Calculated properties

Task: estimate the GGA-PBEsol result for a Re-on-W substitution (Re_W) in tetragonal WSi2 (space group I4/mmm) (site fraction 1/9).
Answer: substitution energy E_sub 0.2 eV

Q: What does DFT-LDA give for SnVS2Se2 (space group C2/m)?
A: The density of states within about 0.2 eV of the Fermi energy is 0.592 states/eV per atom, the spin polarization near the Fermi level is 18.92 % and the highest spin magnetic moment among all atomic sites is 0.396 μB.